1. magnesium-doped ZrO2 in the polar Pca2_1 phase, Mg on 3.12% of cation sites with compensating V_O on 1.56% of O sites, biaxially strained (0%) (111) film, single Zr31MgO63 SQS, coherent polarization reversal through the tetragonal structure: r2SCAN+rVV10 mean travel of the anions relative to the cations 0.536 Å, effective charge of an anion over its travel -1.97 e
2. orthorhombic Pca2_1 ZrO2:Y (6.25% of cation sites) with compensating vacancies on 1.56% and additional uncompensated vacancies on 1.56% of the O sites, σ = 0, Zr30Y2O62 SQS (one configuration), homogeneous P reversal through Pbcm, O anions traversing the metal planes: r2SCAN+rVV10 mean travel of the anions relative to the cations 0.731 Å, effective charge of an anion over its travel -2.01 e
3. aluminum-doped Hf0.5Zr0.5O2 in the polar Pca2_1 phase, Al on 6.25% of cation sites with compensating V_O on 1.56% of O sites, (001)-oriented film at -1% epitaxial strain, biaxial, one Hf15Zr15Al2O63 special quasirandom structure, uniform switching in which polar layers become spacers and vice versa: r2SCAN+rVV10 mean travel of the anions relative to the cations 0.467 Å, effective charge of an anion over its travel -2.00 e
4. polar orthorhombic (Pca21) ZrO2 with Ca on 3.12% of the cation sites and compensating vacancies on 1.56% of the O sites, (001) film at -1% biaxial strain, one quasi-random Zr31CaO63 cell, uniform polarization reversal through the tetragonal structure: r2SCAN+rVV10 mean travel of the anions relative to the cations 0.545 Å, effective charge of an anion over its travel -2.02 e